* C₁₂H₁₃N₇O₃ (P1̄, no. 2): r2SCAN+rVV10 N 2p electron count per atom (filled states) 3.5, DOS-weighted average of E − E_VBM over occupied N 2p states -5.03 eV
* Mo₂TiSe₂S₄ (P3m1, no. 156): r2SCAN+rVV10 Ti 3d electron count per atom (filled states) 2.8, occupied Ti 3d band center relative to the Fermi level -2.50 eV, Mo 4d electron count per atom (filled states) 5.1, occupied Mo 4d band center relative to the Fermi level -3.63 eV, Se 4p electron count per atom (filled states) 4.4, occupied Se 4p band center relative to the Fermi level -2.85 eV
* Hf2NbRu5B2 (P4/mbm): DFT-r2SCAN Hf 5d electron count per atom (filled states) 2.8, occupied Hf 5d band center relative to the Fermi level -2.64 eV, Nb 4d electron count per atom (filled states) 4.0, occupied Nb 4d band center relative to the Fermi level -2.91 eV, Ru 4d electron count per atom (filled states) 7.2, occupied Ru 4d band center relative to the Fermi level -2.71 eV
* NpKO₃ (Pnma, no. 62): r2SCAN+U K 3p electron count per atom (filled states) 6.0, DOS-weighted average of E − E_VBM over occupied K 3p states -12.91 eV, Np 6d electron count per atom (filled states) 1.6, DOS-weighted average of E − E_VBM over occupied Np 6d states -3.85 eV, Np 5f electron count per atom (filled states) 3.6, DOS-weighted average of E − E_VBM over occupied Np 5f states -1.64 eV
* PtCuAgAu (P4mm): DFT-r2SCAN Pt 5d electron count per atom (filled states) 9.2, occupied Pt 5d band center relative to the Fermi level -2.70 eV, Cu 3d electron count per atom (filled states) 9.8, occupied Cu 3d band center relative to the Fermi level -2.38 eV, Ag 4d electron count per atom (filled states) 9.8, occupied Ag 4d band center relative to the Fermi level -4.45 eV
* Pd₈Ge₂As (C2/m, no. 12): DFT-r2SCAN Pd 4d electron count per atom (filled states) 9.3, occupied Pd 4d band center relative to the Fermi level -3.07 eV, Ge 4s electron count per atom (filled states) 1.4, occupied Ge 4s band center relative to the Fermi level -9.61 eV, Ge 4p electron count per atom (filled states) 2.7, occupied Ge 4p band center relative to the Fermi level -4.38 eV
* C₃₂H₃₀Cu₂N₆O₆ (P1̄, no. 2): r2SCAN+rVV10 C 2p electron count per atom (filled states) 2.6, DOS-weighted average of E − E_VBM over occupied C 2p states -5.84 eV, O 2p electron count per atom (filled states) 4.7, DOS-weighted average of E − E_VBM over occupied O 2p states -4.66 eV
* Zn₄ScLa (P6/mmm, no. 191): DFT-r2SCAN Zn 3d electron count per atom (filled states) 9.9, occupied Zn 3d band center relative to the Fermi level -7.19 eV
* ReLi₃H₈ (I4̄2m, no. 121): DFT-r2SCAN Re 5d electron count per atom (filled states) 6.3, DOS-weighted average of E − E_VBM over occupied Re 5d states -3.10 eV, H 1s electron count per atom (filled states) 1.2, DOS-weighted average of E − E_VBM over occupied H 1s states -4.34 eV
* Ba3AuSi2 (P21/c): DFT-r2SCAN Ba 5p electron count per atom (filled states) 6.0, occupied Ba 5p band center relative to the Fermi level -14.19 eV, Au 5d electron count per atom (filled states) 9.7, occupied Au 5d band center relative to the Fermi level -4.90 eV, Si 3p electron count per atom (filled states) 3.8, occupied Si 3p band center relative to the Fermi level -2.02 eV
* YCeNa₂O₄ (P2/m, no. 10): r2SCAN+U Ce 5d electron count per atom (filled states) 1.3, DOS-weighted average of E − E_VBM over occupied Ce 5d states -4.86 eV, Ce 4f electron count per atom (filled states) 1.2, DOS-weighted average of E − E_VBM over occupied Ce 4f states -0.50 eV, Y 4d electron count per atom (filled states) 1.2, DOS-weighted average of E − E_VBM over occupied Y 4d states -4.76 eV
* Pu₂SeF₄ (R3̄m, no. 166): r2SCAN+U Pu 6d electron count per atom (filled states) 1.2, DOS-weighted average of E − E_VBM over occupied Pu 6d states -5.09 eV, Pu 5f electron count per atom (filled states) 5.2, DOS-weighted average of E − E_VBM over occupied Pu 5f states -0.97 eV, Se 4p electron count per atom (filled states) 4.6, DOS-weighted average of E − E_VBM over occupied Se 4p states -1.77 eV
* VTiSe₄ (C2/m, no. 12): r2SCAN+rVV10 Ti 3d electron count per atom (filled states) 2.7, occupied Ti 3d band center relative to the Fermi level -2.76 eV, V 3d electron count per atom (filled states) 3.7, occupied V 3d band center relative to the Fermi level -2.19 eV, Se 4p electron count per atom (filled states) 4.4, occupied Se 4p band center relative to the Fermi level -2.92 eV
* PaBaPN₄ (P2₁/m, no. 11): DFT-r2SCAN Ba 5p electron count per atom (filled states) 5.9, DOS-weighted average of E − E_VBM over occupied Ba 5p states -12.04 eV, Pa 6d electron count per atom (filled states) 1.8, DOS-weighted average of E − E_VBM over occupied Pa 6d states -3.38 eV, Pa 5f electron count per atom (filled states) 1.5, DOS-weighted average of E − E_VBM over occupied Pa 5f states -1.72 eV
* TiFe₂Ba₃O₉ (P6₃mc, no. 186): r2SCAN+U O 2p electron count per atom (filled states) 5.1, DOS-weighted average of E − E_VBM over occupied O 2p states -2.09 eV
* Pd4AgBi (C2/m): DFT-r2SCAN Bi 6p electron count per atom (filled states) 3.0, occupied Bi 6p band center relative to the Fermi level -4.39 eV
* Sc₈Ge₃PSe₄ (R3̄m, no. 166): DFT-r2SCAN Sc 3d electron count per atom (filled states) 1.8, occupied Sc 3d band center relative to the Fermi level -2.73 eV, Ge 4s electron count per atom (filled states) 1.4, occupied Ge 4s band center relative to the Fermi level -8.49 eV, Ge 4p electron count per atom (filled states) 3.4, occupied Ge 4p band center relative to the Fermi level -1.96 eV
* Al₃Rh₂Nb (P4/mmm, no. 123): DFT-r2SCAN Nb 4d electron count per atom (filled states) 4.4, occupied Nb 4d band center relative to the Fermi level -2.31 eV, Rh 4d electron count per atom (filled states) 8.5, occupied Rh 4d band center relative to the Fermi level -3.51 eV, Al 3p electron count per atom (filled states) 2.1, occupied Al 3p band center relative to the Fermi level -4.29 eV
* Cd₂Au₂AgMgY₃ (Amm2, no. 38): DFT-r2SCAN Y 4d electron count per atom (filled states) 2.3, occupied Y 4d band center relative to the Fermi level -2.08 eV, Ag 4d electron count per atom (filled states) 9.8, occupied Ag 4d band center relative to the Fermi level -5.28 eV, Au 5d electron count per atom (filled states) 9.6, occupied Au 5d band center relative to the Fermi level -5.10 eV
* Sn4AsTe7 (P-3m1): r2SCAN+rVV10 As 4p electron count per atom (filled states) 3.0, occupied As 4p band center relative to the Fermi level -3.88 eV, Te 5s electron count per atom (filled states) 1.8, occupied Te 5s band center relative to the Fermi level -11.17 eV, Te 5p electron count per atom (filled states) 4.2, occupied Te 5p band center relative to the Fermi level -2.72 eV
* Gd₃ONS₂ (C2/m, no. 12): DFT-r2SCAN N 2p electron count per atom (filled states) 4.0, DOS-weighted average of E − E_VBM over occupied N 2p states -0.88 eV, S 3p electron count per atom (filled states) 4.8, DOS-weighted average of E − E_VBM over occupied S 3p states -1.97 eV
* CuRh₄Ti₃ (P4/mmm, no. 123): DFT-r2SCAN Ti 3d electron count per atom (filled states) 2.7, occupied Ti 3d band center relative to the Fermi level -3.11 eV, Rh 4d electron count per atom (filled states) 8.3, occupied Rh 4d band center relative to the Fermi level -3.51 eV, Cu 3d electron count per atom (filled states) 9.7, occupied Cu 3d band center relative to the Fermi level -2.64 eV
* TaNpTlO₆ (Imma, no. 74): r2SCAN+U Tl 6s electron count per atom (filled states) 1.9, DOS-weighted average of E − E_VBM over occupied Tl 6s states -3.16 eV, Tl 6p electron count per atom (filled states) 0.3, DOS-weighted average of E − E_VBM over occupied Tl 6p states -2.59 eV, Np 6d electron count per atom (filled states) 1.6, DOS-weighted average of E − E_VBM over occupied Np 6d states -3.37 eV
* Sn₄GaMg₅ (P4/mmm, no. 123): DFT-r2SCAN Sn 5p electron count per atom (filled states) 3.3, occupied Sn 5p band center relative to the Fermi level -3.12 eV
* UBi₃Tl₃Se₈ (R3̄m, no. 166): r2SCAN+rVV10 U 6d electron count per atom (filled states) 2.3, U 5f electron count per atom (filled states) 2.9, DOS-weighted average of E − E_VBM over occupied U 5f states -0.52 eV, Se 4p electron count per atom (filled states) 4.5, DOS-weighted average of E − E_VBM over occupied Se 4p states -2.34 eV
* In₅Ni₃La₂ (Cmc2₁, no. 36): DFT-r2SCAN In 5s electron count per atom (filled states) 1.1, occupied In 5s band center relative to the Fermi level -5.56 eV, In 5p electron count per atom (filled states) 2.1, occupied In 5p band center relative to the Fermi level -2.67 eV
* UBa₃TlS₆ (R3̄c, no. 167): r2SCAN+rVV10 Tl 6s electron count per atom (filled states) 1.9, DOS-weighted average of E − E_VBM over occupied Tl 6s states -4.05 eV, Tl 6p electron count per atom (filled states) 1.0, Ba 5p electron count per atom (filled states) 6.0, DOS-weighted average of E − E_VBM over occupied Ba 5p states -12.51 eV, U 6d electron count per atom (filled states) 2.8
* U₂K₅Cl₁₂ (C2/m, no. 12): r2SCAN+U K 3p electron count per atom (filled states) 6.0, occupied K 3p band center relative to the Fermi level -13.97 eV, U 6d electron count per atom (filled states) 1.9, U 5f electron count per atom (filled states) 2.9, occupied U 5f band center relative to the Fermi level -1.12 eV, Cl 3p electron count per atom (filled states) 5.5
* Rb₃TeF₇ (P4/mbm, no. 127): DFT-r2SCAN Rb 4p electron count per atom (filled states) 6.0, DOS-weighted average of E − E_VBM over occupied Rb 4p states -8.89 eV, Te 5s electron count per atom (filled states) 1.8, DOS-weighted average of E − E_VBM over occupied Te 5s states -8.01 eV, Te 5p electron count per atom (filled states) 1.4, DOS-weighted average of E − E_VBM over occupied Te 5p states -6.07 eV
* BaTlIO₆ (P3̄1c, no. 163): DFT-r2SCAN Tl 6s electron count per atom (filled states) 0.8, DOS-weighted average of E − E_VBM over occupied Tl 6s states -5.35 eV, Tl 6p electron count per atom (filled states) 0.7, DOS-weighted average of E − E_VBM over occupied Tl 6p states -3.18 eV, Ba 5p electron count per atom (filled states) 5.9, DOS-weighted average of E − E_VBM over occupied Ba 5p states -10.21 eV
* Sn₄GaIn₄ (P2/m, no. 10): DFT-r2SCAN In 5s electron count per atom (filled states) 1.2, occupied In 5s band center relative to the Fermi level -4.96 eV, In 5p electron count per atom (filled states) 1.8, occupied In 5p band center relative to the Fermi level -3.54 eV, Ga 4s electron count per atom (filled states) 1.4, occupied Ga 4s band center relative to the Fermi level -5.42 eV
* Zr2NiAs (P21/m): DFT-r2SCAN As 4p electron count per atom (filled states) 3.8, occupied As 4p band center relative to the Fermi level -4.18 eV